At the the Bethe-Salpeter equation (on r2SCAN's bands) level, M-YTaO4 (C2/c) shows a binding energy of the lowest singlet exciton by the Bethe-Salpeter equation of 1.054 eV and a height of the lowest singlet exciton above the lowest triplet of 127.2 meV.
At the the Bethe-Salpeter equation (on r2SCAN's bands) level, KNaH2 (R-3m) shows a binding energy of the lowest singlet exciton by the Bethe-Salpeter equation of 1.106 eV, a height of the first bright exciton above the lowest singlet of 0.000 meV, a separation of the lowest singlet from the first that isn't dark of 0.000 meV, a total oscillator strength of the first bright exciton of 11.23 per nm³, a best-polarised oscillator strength of the first bright exciton of 16.8 per nm³ and a height of the lowest singlet exciton above the lowest triplet of 387.0 meV.
According to the Bethe-Salpeter equation (on r2SCAN's bands), monoclinic ZnMoO<sub>4</sub> (P2/c) (gap: G0W0) has a binding energy of the lowest singlet exciton by the Bethe-Salpeter equation of 0.398 eV, a height of the first bright exciton above the lowest singlet of 0.000 meV, a separation of the lowest singlet from the first that isn't dark of 0.000 meV, a total oscillator strength of the first bright exciton of 0.51 per nm³, a best-polarised oscillator strength of the first bright exciton of 1.5 per nm³ and a height of the lowest singlet exciton above the lowest triplet of 105.3 meV.
According to the Bethe-Salpeter equation (on r2SCAN's bands), CsMgCl3 (P63/mmc) has a binding energy of the lowest singlet exciton by the Bethe-Salpeter equation of 0.853 eV, a height of the first bright exciton above the lowest singlet of 241 meV, a separation of the lowest singlet from the first that isn't dark of 241 meV, a total oscillator strength of the first bright exciton of 9.01 per nm³, a best-polarised oscillator strength of the first bright exciton of 13.5 per nm³ and a height of the lowest singlet exciton above the lowest triplet of 175.5 meV.
According to the Bethe-Salpeter equation (on r2SCAN's bands), triclinic BiPS<sub>4</sub> (P-1) has a binding energy of the lowest singlet exciton by the Bethe-Salpeter equation of 0.272 eV and a height of the first bright exciton above the lowest singlet of 144 meV.
At the the Bethe-Salpeter equation (on r2SCAN's bands) level, KAs4O6Cl (P6/mmm) shows a binding energy of the lowest singlet exciton by the Bethe-Salpeter equation of 0.676 eV, a height of the first bright exciton above the lowest singlet of 0.000 meV, a total oscillator strength of the first bright exciton of 6.11 per nm³, a best-polarised oscillator strength of the first bright exciton of 9.2 per nm³ and a height of the lowest singlet exciton above the lowest triplet of 695.9 meV.
At the the Bethe-Salpeter equation (on r2SCAN's bands) level, cyanospinel K<sub>2</sub>Zn(CN)<sub>4</sub> (gap: G0W0) shows a binding energy of the lowest singlet exciton by the Bethe-Salpeter equation of 3.573 eV, a height of the first bright exciton above the lowest singlet of 462 meV and a separation of the lowest singlet from the first that isn't dark of 462 meV.
At the the Bethe-Salpeter equation (on r2SCAN's bands) level, orthorhombic SrI<sub>2</sub> (Pnma) shows a binding energy of the lowest singlet exciton by the Bethe-Salpeter equation of 0.518 eV and a height of the lowest singlet exciton above the lowest triplet of 135.5 meV.
According to the Bethe-Salpeter equation (on r2SCAN's bands), rhombohedral KBO<sub>2</sub> (R-3c) has a binding energy of the lowest singlet exciton by the Bethe-Salpeter equation of 1.178 eV, a height of the first bright exciton above the lowest singlet of 572 meV, a separation of the lowest singlet from the first that isn't dark of 572 meV, a total oscillator strength of the first bright exciton of 0.60 per nm³, a best-polarised oscillator strength of the first bright exciton of 0.9 per nm³ and a height of the lowest singlet exciton above the lowest triplet of 72.1 meV.
According to the Bethe-Salpeter equation (on r2SCAN's bands), rhombohedral KBaSCl (R3m) has a binding energy of the lowest singlet exciton by the Bethe-Salpeter equation of 0.662 eV, a height of the first bright exciton above the lowest singlet of 0.000 meV, a total oscillator strength of the first bright exciton of 0.12 per nm³ and a height of the lowest singlet exciton above the lowest triplet of 61.0 meV.
At the the Bethe-Salpeter equation (on r2SCAN's bands) level, tetragonal ordered In<sub>0.5</sub>Al<sub>0.5</sub>Cl<sub>2</sub> (I4<sub>1</sub>/a) shows a binding energy of the lowest singlet exciton by the Bethe-Salpeter equation of 1.024 eV, a height of the first bright exciton above the lowest singlet of 0.000 meV, a total oscillator strength of the first bright exciton of 4.60 per nm³, a best-polarised oscillator strength of the first bright exciton of 13.8 per nm³ and a splitting between the lowest singlet and triplet excitons of 1368.2 meV.
At the the Bethe-Salpeter equation (on r2SCAN's bands) level, rhombohedral LiCuNb<sub>2</sub>O<sub>6</sub> (R3) shows a binding energy of the lowest singlet exciton by the Bethe-Salpeter equation of 0.324 eV, a height of the first bright exciton above the lowest singlet of 0.000 meV, a separation of the lowest singlet from the first that isn't dark of 0.000 meV, a total oscillator strength of the first bright exciton of 0.21 per nm³, a best-polarised oscillator strength of the first bright exciton of 0.3 per nm³ and a height of the lowest singlet exciton above the lowest triplet of 12.3 meV.
At the the Bethe-Salpeter equation (on r2SCAN's bands) level, Na2P2O3S3 (P1) (gap: G0W0) shows a binding energy of the lowest singlet exciton by the Bethe-Salpeter equation of 1.857 eV, a height of the first bright exciton above the lowest singlet of 417 meV, a total oscillator strength of the first bright exciton of 0.15 per nm³, a best-polarised oscillator strength of the first bright exciton of 0.5 per nm³ and a height of the lowest singlet exciton above the lowest triplet of 486.7 meV.
According to the Bethe-Salpeter equation (on r2SCAN's bands), orthorhombic Cs<sub>2</sub>PbSe<sub>2</sub> (Ibam) has a binding energy of the lowest singlet exciton by the Bethe-Salpeter equation of 0.459 eV and a height of the lowest singlet exciton above the lowest triplet of 323.0 meV.
According to the Bethe-Salpeter equation (on r2SCAN's bands), K2AgAs (Cmcm) has a binding energy of the lowest singlet exciton by the Bethe-Salpeter equation of 0.241 eV.
According to the Bethe-Salpeter equation (on r2SCAN's bands), triclinic RbReO<sub>2</sub>Cl<sub>4</sub> (P1) has a binding energy of the lowest singlet exciton by the Bethe-Salpeter equation of 1.593 eV, a height of the first bright exciton above the lowest singlet of 621 meV, a total oscillator strength of the first bright exciton of 0.13 per nm³, a best-polarised oscillator strength of the first bright exciton of 0.4 per nm³ and a height of the lowest singlet exciton above the lowest triplet of 85.5 meV.
At the the Bethe-Salpeter equation (on r2SCAN's bands) level, Cs2NaRhF6 (Fm-3m) shows a binding energy of the lowest singlet exciton by the Bethe-Salpeter equation of 4.302 eV and a height of the lowest singlet exciton above the lowest triplet of 594.7 meV.
According to the Bethe-Salpeter equation (on r2SCAN's bands), orthorhombic KSbO<sub>2</sub> (Pbcm) has a binding energy of the lowest singlet exciton by the Bethe-Salpeter equation of 1.004 eV, a height of the first bright exciton above the lowest singlet of 0.000 meV, a separation of the lowest singlet from the first that isn't dark of 0.000 meV, a total oscillator strength of the first bright exciton of 1.66 per nm³, a best-polarised oscillator strength of the first bright exciton of 5.0 per nm³ and a height of the lowest singlet exciton above the lowest triplet of 345.7 meV.
According to the Bethe-Salpeter equation (on r2SCAN's bands), monoclinic MgTaO<sub>2</sub>N (Cc) has a binding energy of the lowest singlet exciton by the Bethe-Salpeter equation of 0.671 eV, a height of the first bright exciton above the lowest singlet of 399 meV and a height of the lowest singlet exciton above the lowest triplet of 42.1 meV.
According to the Bethe-Salpeter equation (on r2SCAN's bands), rhombohedral Na<sub>3</sub>GeS<sub>3</sub> (R-3) has a binding energy of the lowest singlet exciton by the Bethe-Salpeter equation of 0.593 eV, a height of the first bright exciton above the lowest singlet of 0.000 meV, a total oscillator strength of the first bright exciton of 1.42 per nm³, a best-polarised oscillator strength of the first bright exciton of 4.3 per nm³ and a height of the lowest singlet exciton above the lowest triplet of 332.0 meV.
According to the Bethe-Salpeter equation (on r2SCAN's bands), triclinic BiSbCl<sub>4</sub> (P1) has a binding energy of the lowest singlet exciton by the Bethe-Salpeter equation of 0.358 eV.
At the the Bethe-Salpeter equation (on r2SCAN's bands) level, Na3AcI6 (C2) shows a binding energy of the lowest singlet exciton by the Bethe-Salpeter equation of 0.949 eV, a height of the first bright exciton above the lowest singlet of 74 meV, a total oscillator strength of the first bright exciton of 0.14 per nm³, a best-polarised oscillator strength of the first bright exciton of 0.4 per nm³ and a height of the lowest singlet exciton above the lowest triplet of 195.9 meV.
According to the Bethe-Salpeter equation (on r2SCAN's bands), monoclinic SnBO<sub>2</sub>F (C2) has a binding energy of the lowest singlet exciton by the Bethe-Salpeter equation of 0.924 eV, a height of the first bright exciton above the lowest singlet of 361 meV, a total oscillator strength of the first bright exciton of 0.68 per nm³, a best-polarised oscillator strength of the first bright exciton of 2.0 per nm³ and a height of the lowest singlet exciton above the lowest triplet of 587.2 meV.
At the the Bethe-Salpeter equation (on r2SCAN's bands) level, CaNbO2N (Pmc21) shows a binding energy of the lowest singlet exciton by the Bethe-Salpeter equation of 0.396 eV, a height of the first bright exciton above the lowest singlet of 98 meV, a separation of the lowest singlet from the first that isn't dark of 0.000 meV, a total oscillator strength of the first bright exciton of 0.27 per nm³, a best-polarised oscillator strength of the first bright exciton of 0.8 per nm³ and a height of the lowest singlet exciton above the lowest triplet of 50.4 meV.